First-principles data

CdIn (Pm-3m) by PBE → calculated band gap 0.00 eV